Calculated properties

With DFT-LDA, we obtain for the (111) surface of Ca2Rh6B in Fm-3m (4.7 Å film) (remark: doubtful: it includes the strain energy of another functional's geometry) a surface energy γ of 1.78 J m-2.
Calculations on a (101) slab of tetragonal Cu5Au4Ni in P4/mmm, tetragonal (11.0 Å film) with r2SCAN meta-GGA yield a surface energy γ of 1.46 J m-2.
Calculations on the (10-10) surface of Sr2MgNiIn6 in P-3m1 (6.0 Å film) with SevenNet-0 (machine-learned potential) yield a surface energy γ of 0.41 J m-2.
With rev-vdW-DF2, we obtain for a (311) slab of cubic Pd2P in Fm-3m, cubic (8.5 Å film) (remark: doubtful: it includes the strain energy of another functional's geometry) a surface energy γ of 1.30 J m-2.
With DFT (PBEsol), we obtain for a (100) slab of monoclinic GaIn3As2Sb2 in C2/m, monoclinic (13.4 Å film) a surface energy γ of 0.50 J m-2.
Calculations on a (100) slab of tetragonal Sn3IrCa in I4mm, tetragonal (9.5 Å film) with HSE06 hybrid DFT (remark: doubtful: it includes the strain energy of another functional's geometry) yield a surface energy γ of 0.68 J m-2.
Calculations on the (001) surface of CaIn2Ir4Sn4 in I-42m (4.8 Å film) with HSE06 hybrid DFT (remark: doubtful: it includes the strain energy of another functional's geometry) yield a surface energy γ of 1.52 J m-2.
Calculations on the (010) surface of NbW2Mo in Immm (6.7 Å film) with MACE-MPA-0 (machine-learned potential) yield a surface energy γ of 2.94 J m-2.
Calculations on a (11-20) slab of rhombohedral In3Se in R-3m, rhombohedral (3.9 Å film) with PET-MAD-S 1.6 (machine-learned potential) yield a surface energy γ of 0.35 J m-2.
With r²SCAN+SOC, we obtain for a (100) slab of tetragonal ZnMgSrGe2 in I-4m2, tetragonal (6.6 Å film) a surface energy γ of 0.96 J m-2.
Calculations on a (100) slab of tetragonal Ac2MgO4 in I4/mmm, tetragonal (5.9 Å film) with DFT (PBEsol) yield a surface energy γ of 1.31 J m-2.
With SevenNet-l3i5 (machine-learned potential), we obtain for a (10-10) slab of rhombohedral IrF3 in R-3c, rhombohedral (4.3 Å film) a surface energy γ of 0.57 J m-2.
With DFT (PBEsol), we obtain for a (100) slab of orthorhombic Pt2Mg5Ba in Immm, orthorhombic (10.8 Å film) a surface energy γ of 0.88 J m-2.
Calculations on a (0001) slab of rhombohedral Ni3Se2 (14.2 Å film) with DFT (PBEsol) yield a surface energy γ of 1.42 J m-2.
With DFT (PBEsol), we obtain for a (10-10) slab of hexagonal Cu4ScLa in P6/mmm, hexagonal (7.3 Å film) a surface energy γ of 1.43 J m-2.
Calculations on a (010) slab of monoclinic AlIn2P3 in Cm, monoclinic (6.1 Å film) with PET-OMat-S+D3(BJ) (machine-learned potential) yield a surface energy γ of 0.97 J m-2.
With r2SCAN meta-GGA, we obtain for a (110) slab of tetragonal Pd2Ti3 in P4/mmm, tetragonal (4.0 Å film) a surface energy γ of 1.83 J m-2.
With PET-OMAD-S (machine-learned potential), we obtain for a (11-20) slab of trigonal ZnCdMg2Se4 in P3m1, trigonal (4.2 Å film) a surface energy γ of 0.34 J m-2.
Calculations on a (11-20) slab of rhombohedral Pt3Ba in R-3m, rhombohedral (4.5 Å film) with HSEsol+SOC (remark: doubtful: it includes the strain energy of another functional's geometry) yield a surface energy γ of 1.46 J m-2.
Calculations on a (001) slab of orthorhombic CaLiSb in Pnma, orthorhombic (12.3 Å film) with DFT-LDA yield a surface energy γ of 0.87 J m-2.
With HSE06 hybrid DFT, we obtain for a (100) slab of tetragonal Pd2LaMg2 in I4/mmm, tetragonal (4.1 Å film) (remark: doubtful: it includes the strain energy of another functional's geometry) a surface energy γ of 0.98 J m-2.
With DFT (PBEsol), we obtain for a (010) slab of monoclinic TaKO3 in C2/c, monoclinic (10.6 Å film) a surface energy γ of 0.68 J m-2.
With r2SCAN meta-GGA, we obtain for the (10-10) surface of RhPt2Ga2 in P-3m1 (10.7 Å film) a surface energy γ of 1.98 J m-2.
With DFT-LDA, we obtain for a (001) slab of monoclinic Zr2Y2N3 in C2/m, monoclinic (5.5 Å film) (remark: doubtful: it includes the strain energy of another functional's geometry) a surface energy γ of 2.04 J m-2.
Calculations on the (10-11) surface of W7Cr6 in R-3m (12.4 Å film) with HSE06 hybrid DFT (remark: doubtful: it includes the strain energy of another functional's geometry) yield a surface energy γ of 3.48 J m-2.
With HSE12s, we obtain for a (100) slab of tetragonal Al4Cu2Ir2Ru in I-4m2, tetragonal (8.1 Å film) (remark: doubtful: it includes the strain energy of another functional's geometry) a surface energy γ of -0.19 J m-2.
Calculations on a (11-20) slab of rhombohedral TiSrO3 in R-3, rhombohedral (5.4 Å film) with DFT (PBEsol) yield a surface energy γ of 0.65 J m-2.
With EAM (force field), we obtain for a (110) slab of L21 AlPd2Ti (10.9 Å film) a surface energy γ of 1.32 J m-2.
With WC, we obtain for a (110) slab of cubic NiKCs2F6 in Fm-3m, cubic (9.4 Å film) (remark: doubtful: it includes the strain energy of another functional's geometry) a surface energy γ of 0.35 J m-2.
Calculations on a (11-20) slab of trigonal BiCaKI6 in P312, trigonal (15.8 Å film) with PET-OMAD-S (machine-learned potential) yield a surface energy γ of 0.16 J m-2.
Calculations on a (10-10) slab of hexagonal SnAuSc in P6_3mc, hexagonal (11.8 Å film) with CHGNet 0.3.0 (machine-learned potential) yield a surface energy γ of 0.49 J m-2.
Calculations on the (11-20) surface of RbLaSe2 in R-3m (17.6 Å film) with HSE06 hybrid DFT yield a surface energy γ of 0.55 J m-2.